Relaxed structures from a DFT study of the In vacancy at the In core of the 90° Shockley partial in InP (F-43m)

They can include metastable forms and reference structures, such as a clean host or a free molecule. Learned potentials proposed many of the starting structures, and made any amorphous part.

The defect in the dipole's cell (In287P288, charge -2, net moment 1 μB), relaxed in r2SCAN:
575
Lattice="20.4103 -20.5032 0.021 22.9027 20.5032 -0.0398 0 0 16.707" pbc="T T T"
P 21.235 -17.519 0.015
In 23.633 -16.657 0.019
P 16.282 -14.09 0.014
In 18.702 -13.233 0.013
P 11.42 -10.664 0.026
P 18.675 -10.673 0.006
In 30.703 -6.433 0.015
In 8.974 -6.345 0.018
P 30.774 -3.872 -0.002
P 37.691 -3.922 -0.003
P 8.897 -3.781 0.019
In 3.978 -2.978 0.016
In 1.142 0.431 0.019
P 36.88 2.937 -0.001
In 39.293 3.851 -0.02
P 17.416 6.4 -0.008
P 24.592 6.417 -0.011
P 31.881 6.361 0.035
In 19.8 7.254 -0.013
In 27.013 7.265 -0.003
In 34.306 7.254 -0.003
P 12.655 9.784 -0.019
P 19.834 9.815 -0.002
P 27.057 9.831 -0.007
In 15.047 10.628 0.022
In 22.227 10.683 -0.012
In 29.477 10.695 0.007
P 22.186 13.245 -0.015
P 29.458 13.263 -0.012
In 17.391 14.033 -0.008
In 24.59 14.103 -0.018
P 24.468 16.661 -0.031
In 19.638 17.498 -0.027
P 3.57 -0.438 0.086
In 8.342 0.424 0.066
In 31.867 3.777 0.1
P 15.007 13.177 0.076
In 33.172 -3.068 0.258
P 33.92 -0.616 0.869
P 35.998 -0.609 1.776
P 15.493 -0.249 1.828
In 11.784 0.645 1.85
In 13.933 3.877 1.945
In 12.68 -6.295 2.037
P 12.771 -3.726 1.952
In 15.276 -2.768 2.038
P 30.029 -0.492 1.991
P 22.903 -0.423 2.044
In 17.956 0.416 2.011
In 25.346 0.444 1.985
P 18.441 2.966 2.043
P 11.47 3.13 2.037
In 6.777 3.901 2.046
In 9.076 7.286 2.029
P 17.631 -17.507 2.099
In 20.041 -16.648 2.103
P 19.917 -14.093 2.097
P 27.093 -14.057 2.07
In 15.03 -13.263 2.103
In 22.324 -13.239 2.095
P 15.038 -10.683 2.096
P 22.288 -10.682 2.087
P 29.454 -10.676 2.075
In 31.869 -9.9 2.081
In 10.215 -9.761 2.118
In 17.463 -9.81 2.094
In 24.687 -9.818 2.087
P 31.849 -7.361 2.084
P 24.72 -7.265 2.08
P 10.235 -7.175 2.107
P 17.514 -7.246 2.091
In 19.94 -6.39 2.086
In 27.12 -6.418 2.079
P 27.223 -3.861 2.067
P 5.24 -3.81 2.114
P 20.086 -3.835 2.084
In 36.517 -3.117 2.102
In 22.506 -2.964 2.07
In 29.619 -3.033 2.081
In 7.667 -2.912 2.142
In 4.838 0.434 2.139
In 40.861 0.446 2.055
P 4.414 2.978 2.081
P 25.692 2.99 2.054
In 35.545 3.715 2.088
In 20.832 3.83 2.06
In 28.15 3.818 2.065
P 35.509 6.318 2.072
P 13.849 6.432 2.071
P 20.987 6.396 2.076
P 28.237 6.39 2.077
In 30.672 7.239 2.127
In 16.242 7.253 2.074
In 23.385 7.269 2.077
P 16.245 9.804 2.106
P 23.433 9.833 2.079
P 30.705 9.823 2.095
In 18.634 10.659 2.085
In 25.844 10.695 2.08
P 18.587 13.214 2.089
P 25.819 13.26 2.073
In 20.972 14.086 2.074
In 28.236 14.13 2.079
P 20.844 16.642 2.06
In 23.231 17.512 2.054
P 22.862 20.06 2.055
In 34.23 -6.53 2.209
P 33.032 2.879 2.236
P 7.307 -0.364 2.257
P 34.168 -3.995 2.379
In 32.35 0.398 2.624
P 12.383 -0.479 4.028
In 28.816 0.424 4.03
In 37.118 0.422 3.996
In 11.627 -2.942 4.098
P 19.221 -0.4 4.125
P 26.426 -0.436 4.118
P 39.603 -0.436 4.086
In 14.829 0.401 4.147
In 21.677 0.435 4.127
P 14.924 2.986 4.134
P 22.05 2.983 4.141
In 17.315 3.827 4.144
In 24.472 3.846 4.14
In 39.291 3.839 4.141
P 10.262 6.5 4.127
P 24.448 16.652 4.147
In 19.647 17.528 4.14
P 21.239 -17.519 4.189
In 23.64 -16.66 4.191
P 16.28 -14.102 4.185
P 23.514 -14.106 4.183
In 18.7 -13.242 4.183
In 25.908 -13.249 4.176
P 11.422 -10.678 4.197
P 18.679 -10.683 4.176
P 25.858 -10.697 4.173
In 28.255 -9.867 4.166
In 13.838 -9.764 4.177
In 21.092 -9.825 4.175
P 21.139 -7.269 4.167
P 28.251 -7.327 4.168
P 13.865 -7.183 4.157
In 30.665 -6.588 4.177
In 23.543 -6.398 4.166
In 9.03 -6.251 4.2
In 16.31 -6.334 4.167
P 30.643 -4.066 4.153
P 37.708 -3.898 4.201
P 16.411 -3.773 4.15
P 23.68 -3.844 4.155
P 9.053 -3.646 4.213
In 3.95 -2.986 4.191
In 26.084 -2.983 4.152
In 18.874 -2.943 4.159
P 3.57 -0.44 4.177
In 1.158 0.433 4.16
P 29.35 2.947 4.175
P 36.856 2.971 4.159
P 7.893 3.11 4.158
In 10.279 3.965 4.152
P 17.405 6.393 4.171
P 24.603 6.413 4.157
P 31.876 6.352 4.237
In 19.797 7.247 4.163
In 34.309 7.237 4.166
In 12.674 7.274 4.151
In 27.023 7.273 4.161
P 12.648 9.819 4.166
P 19.828 9.807 4.171
P 27.075 9.845 4.163
In 15.055 10.615 4.201
In 22.222 10.677 4.167
In 29.498 10.727 4.175
P 22.179 13.237 4.163
P 29.507 13.309 4.164
In 17.394 14.05 4.183
In 24.58 14.095 4.159
In 31.85 3.768 4.319
P 15.028 13.155 4.252
In 8.384 0.594 4.419
In 32.932 -3.113 4.457
P 32.245 -0.631 5.098
In 10.851 0.599 5.734
P 30.164 -0.632 5.94
P 36.136 -0.489 6.145
P 17.526 -7.245 6.242
In 19.949 -6.391 6.25
P 20.094 -3.837 6.231
In 29.583 -3.125 6.228
In 22.515 -2.967 6.242
P 22.893 -0.424 6.211
In 40.848 0.433 6.169
In 25.311 0.458 6.221
P 18.479 2.977 6.247
P 25.672 3.003 6.239
P 11.444 3.05 6.2
In 20.88 3.836 6.239
In 28.117 3.85 6.235
In 13.84 3.872 6.229
P 13.836 6.426 6.24
In 9.071 7.287 6.229
In 23.397 7.263 6.246
P 25.804 13.242 6.246
In 20.974 14.096 6.25
In 28.219 14.104 6.246
P 20.843 16.655 6.233
In 23.232 17.525 6.235
P 22.884 20.077 6.213
P 17.61 -17.516 6.273
In 20.027 -16.661 6.276
P 19.908 -14.102 6.274
P 27.088 -14.063 6.281
In 15.073 -13.223 6.274
In 22.316 -13.249 6.273
P 15.056 -10.656 6.261
P 22.28 -10.691 6.267
P 29.453 -10.671 6.26
In 31.862 -9.878 6.279
In 10.218 -9.769 6.285
In 17.481 -9.804 6.261
In 24.679 -9.827 6.259
P 24.707 -7.274 6.258
P 31.848 -7.337 6.289
P 10.234 -7.183 6.285
In 27.109 -6.445 6.258
In 12.678 -6.305 6.272
P 27.188 -3.893 6.252
P 5.204 -3.845 6.273
P 12.747 -3.724 6.283
In 36.507 -3.034 6.272
In 7.615 -2.925 6.281
In 15.262 -2.908 6.282
P 7.004 -0.433 6.338
In 4.636 0.426 6.313
In 18.115 0.426 6.285
P 4.39 2.984 6.269
In 35.637 3.841 6.282
In 6.764 3.89 6.271
P 20.995 6.401 6.251
P 28.227 6.413 6.257
P 35.557 6.405 6.258
In 16.236 7.245 6.262
In 30.66 7.262 6.302
P 16.244 9.797 6.29
P 23.433 9.826 6.253
P 30.7 9.838 6.27
In 18.635 10.651 6.26
In 25.843 10.68 6.252
P 18.595 13.204 6.262
In 34.239 -6.521 6.355
P 15.656 -0.373 6.414
P 33.216 2.94 6.415
P 34.189 -3.98 6.461
In 33.826 0.45 6.806
P 10.57 -0.443 8.077
P 26.605 -0.425 8.241
In 29.099 0.433 8.171
In 37.358 0.397 8.194
In 28.278 -9.812 8.345
P 21.135 -7.257 8.346
P 28.301 -7.26 8.35
P 13.9 -7.232 8.336
In 16.341 -6.393 8.345
In 23.543 -6.391 8.345
P 16.486 -3.844 8.332
P 23.686 -3.83 8.334
In 18.93 -2.984 8.338
In 26.092 -2.955 8.332
In 11.284 -2.913 8.278
P 19.362 -0.452 8.322
P 39.759 -0.447 8.299
In 21.759 0.441 8.314
P 7.939 2.982 8.337
P 22.067 2.991 8.334
P 29.382 2.976 8.302
P 15.002 3.12 8.343
In 10.299 3.901 8.296
In 17.383 3.896 8.345
In 24.482 3.862 8.333
In 39.295 3.85 8.335
P 10.257 6.449 8.307
P 24.597 6.42 8.342
In 12.662 7.255 8.329
In 19.831 7.28 8.344
In 27.017 7.263 8.35
P 12.65 9.797 8.336
P 27.054 9.827 8.347
In 22.237 10.692 8.342
P 29.443 13.248 8.343
P 22.187 13.251 8.339
In 17.392 14.035 8.346
In 24.59 14.105 8.336
P 24.462 16.662 8.324
In 19.64 17.499 8.327
P 21.227 -17.519 8.37
In 23.624 -16.656 8.375
P 16.283 -14.092 8.368
P 23.515 -14.097 8.364
In 18.704 -13.236 8.365
In 25.9 -13.201 8.355
P 11.418 -10.668 8.38
P 18.677 -10.675 8.356
P 25.875 -10.651 8.351
In 13.846 -9.8 8.358
In 21.091 -9.817 8.354
In 8.956 -6.368 8.376
In 30.704 -6.432 8.368
P 30.776 -3.869 8.352
P 37.693 -3.921 8.351
P 8.858 -3.812 8.379
In 3.97 -2.978 8.371
P 3.559 -0.438 8.445
In 1.134 0.43 8.377
In 8.187 0.405 8.422
P 36.881 2.937 8.353
P 17.441 6.444 8.352
P 31.88 6.36 8.388
In 34.305 7.25 8.35
P 19.842 9.834 8.352
In 15.046 10.63 8.378
In 29.473 10.684 8.362
P 15.008 13.179 8.43
In 14.544 0.608 8.537
In 31.866 3.775 8.453
In 33.176 -3.069 8.613
P 33.924 -0.614 9.224
In 12.076 0.603 9.844
P 36 -0.611 10.126
P 12.765 -3.715 10.294
P 30.024 -0.489 10.344
In 25.371 0.446 10.338
P 27.089 -14.062 10.428
P 22.287 -10.681 10.442
P 29.451 -10.67 10.428
In 31.866 -9.896 10.442
In 17.467 -9.821 10.448
In 24.686 -9.816 10.442
P 31.848 -7.358 10.44
P 17.52 -7.258 10.449
P 24.718 -7.26 10.434
In 19.944 -6.398 10.44
In 27.118 -6.414 10.434
In 12.682 -6.29 10.391
P 27.22 -3.856 10.421
P 20.098 -3.841 10.439
In 22.518 -2.962 10.424
In 29.618 -3.03 10.435
In 15.303 -2.921 10.409
P 15.907 -0.436 10.434
P 22.933 -0.422 10.403
In 18.28 0.42 10.444
In 40.865 0.446 10.415
P 4.402 2.977 10.437
P 11.435 3.048 10.377
P 18.505 2.981 10.432
P 25.7 2.995 10.412
In 35.543 3.714 10.441
In 20.893 3.849 10.432
In 28.157 3.821 10.42
In 6.768 3.893 10.403
In 13.806 3.942 10.427
P 35.508 6.317 10.426
P 21.003 6.41 10.434
P 28.241 6.392 10.432
P 13.844 6.479 10.433
In 9.069 7.293 10.386
In 16.251 7.261 10.446
In 23.401 7.277 10.434
P 23.438 9.84 10.434
P 30.707 9.824 10.45
In 18.636 10.665 10.443
In 25.847 10.697 10.435
P 18.588 13.219 10.444
P 25.816 13.261 10.428
In 20.973 14.089 10.43
In 28.233 14.128 10.436
P 20.844 16.645 10.416
In 23.231 17.514 10.412
P 22.869 20.063 10.423
P 17.631 -17.507 10.455
In 20.042 -16.647 10.461
P 19.917 -14.092 10.453
In 15.03 -13.266 10.458
In 22.324 -13.238 10.452
P 15.039 -10.686 10.453
In 10.218 -9.761 10.473
P 10.238 -7.175 10.46
P 5.231 -3.814 10.468
In 36.518 -3.12 10.456
In 7.657 -2.916 10.508
In 4.81 0.433 10.512
In 30.675 7.24 10.482
P 16.247 9.81 10.462
In 34.23 -6.529 10.564
P 7.262 -0.376 10.65
P 33.03 2.879 10.59
P 34.168 -3.995 10.734
In 32.349 0.398 10.978
P 12.378 -0.424 12.21
P 39.596 -0.436 12.439
In 28.817 0.425 12.39
In 37.111 0.422 12.353
P 21.242 -17.519 12.548
P 16.28 -14.102 12.541
P 23.515 -14.106 12.54
In 18.699 -13.242 12.54
In 25.91 -13.25 12.533
P 18.678 -10.682 12.536
P 25.857 -10.697 12.528
In 28.255 -9.866 12.523
In 13.837 -9.759 12.531
In 21.091 -9.824 12.531
P 21.137 -7.267 12.526
P 28.249 -7.325 12.522
P 13.867 -7.178 12.511
In 30.663 -6.585 12.533
In 23.541 -6.395 12.522
In 16.318 -6.349 12.533
P 30.64 -4.064 12.507
P 16.435 -3.798 12.541
P 23.679 -3.84 12.515
In 3.952 -2.987 12.548
In 18.892 -2.951 12.518
In 26.083 -2.979 12.509
In 11.666 -2.87 12.461
P 26.426 -0.432 12.484
In 1.168 0.434 12.533
In 21.761 0.436 12.523
P 29.351 2.948 12.532
P 14.922 2.957 12.481
P 22.071 2.989 12.521
P 36.855 2.971 12.513
P 7.899 3.094 12.508
In 17.304 3.813 12.525
In 39.29 3.839 12.496
In 24.487 3.853 12.506
In 10.281 3.962 12.466
P 17.408 6.384 12.529
P 24.611 6.418 12.516
P 10.262 6.5 12.473
In 19.796 7.245 12.523
In 34.309 7.238 12.521
In 12.673 7.278 12.533
In 27.03 7.278 12.517
P 12.647 9.823 12.525
P 19.829 9.806 12.526
P 27.081 9.85 12.518
In 22.222 10.677 12.523
In 29.503 10.734 12.53
P 22.179 13.238 12.518
P 29.516 13.316 12.516
In 17.394 14.051 12.539
In 24.581 14.096 12.515
P 24.45 16.653 12.504
In 19.645 17.528 12.496
In 23.643 -16.661 12.552
P 11.423 -10.676 12.553
In 9.041 -6.236 12.553
P 37.707 -3.897 12.556
P 9.08 -3.633 12.557
P 3.584 -0.439 12.571
P 19.342 -0.424 12.584
In 14.815 0.353 12.592
P 31.877 6.354 12.592
In 15.054 10.617 12.558
P 15.028 13.157 12.607
In 31.851 3.77 12.674
In 32.93 -3.111 12.811
In 8.424 0.581 12.774
P 32.241 -0.63 13.452
In 10.951 0.653 13.997
P 30.163 -0.632 14.3
P 36.129 -0.489 14.501
In 40.842 0.433 14.525
P 11.473 3.094 14.518
P 17.611 -17.515 14.628
In 20.028 -16.66 14.633
P 19.907 -14.102 14.63
P 27.096 -14.067 14.634
In 15.072 -13.219 14.628
In 22.316 -13.248 14.628
P 15.055 -10.652 14.615
P 22.279 -10.69 14.622
P 29.455 -10.676 14.614
In 31.863 -9.877 14.639
In 10.222 -9.758 14.64
In 17.479 -9.798 14.622
In 24.678 -9.826 14.613
P 24.705 -7.273 14.612
P 31.847 -7.337 14.644
P 10.246 -7.17 14.636
P 17.524 -7.242 14.615
In 19.947 -6.388 14.612
In 27.107 -6.445 14.613
In 12.688 -6.268 14.621
P 27.185 -3.893 14.608
P 5.22 -3.839 14.626
P 20.092 -3.837 14.605
P 12.786 -3.694 14.626
In 29.58 -3.125 14.583
In 22.511 -2.967 14.605
In 36.504 -3.034 14.627
In 7.639 -2.932 14.624
In 15.302 -2.759 14.637
P 22.911 -0.428 14.622
In 17.985 0.396 14.633
In 25.32 0.459 14.6
P 4.408 2.982 14.626
P 18.448 2.955 14.62
P 25.677 3.003 14.604
In 20.836 3.825 14.602
In 35.635 3.842 14.636
In 6.783 3.886 14.62
In 28.119 3.853 14.594
P 13.847 6.38 14.59
P 20.99 6.392 14.607
P 28.23 6.416 14.613
P 35.557 6.406 14.612
In 16.227 7.241 14.621
In 9.08 7.281 14.581
In 23.39 7.26 14.602
P 16.243 9.795 14.642
P 23.433 9.825 14.607
P 30.704 9.845 14.625
In 18.634 10.648 14.616
In 25.843 10.682 14.606
P 18.595 13.202 14.617
P 25.811 13.245 14.6
In 20.974 14.095 14.605
In 28.227 14.109 14.598
P 20.843 16.654 14.587
In 23.232 17.524 14.591
P 22.877 20.075 14.571
In 34.238 -6.52 14.709
P 7.086 -0.43 14.734
In 4.699 0.427 14.691
In 13.92 3.797 14.67
In 30.663 7.268 14.658
P 34.187 -3.98 14.815
P 33.215 2.941 14.77
P 15.537 -0.252 14.905
In 33.818 0.45 15.163
P 10.835 -0.366 16.457
In 29.101 0.432 16.53
In 37.352 0.396 16.55
In 11.342 -2.905 16.635
P 26.611 -0.429 16.612
In 10.317 3.902 16.612
P 23.518 -14.098 16.716
In 25.902 -13.201 16.703
P 25.876 -10.653 16.702
In 13.846 -9.787 16.709
In 21.09 -9.816 16.709
In 28.28 -9.817 16.698
P 21.134 -7.258 16.705
P 28.301 -7.265 16.702
P 13.899 -7.22 16.684
In 23.542 -6.393 16.702
In 16.332 -6.345 16.704
P 16.459 -3.802 16.698
P 23.686 -3.835 16.694
In 18.899 -2.962 16.696
In 26.091 -2.957 16.69
P 19.271 -0.43 16.692
P 39.751 -0.449 16.651
In 21.678 0.437 16.685
P 14.958 2.725 16.682
P 7.963 2.984 16.693
P 22.044 2.984 16.688
P 29.384 2.976 16.659
In 17.2 3.837 16.68
In 24.46 3.857 16.688
P 10.274 6.449 16.661
In 12.689 7.238 16.672
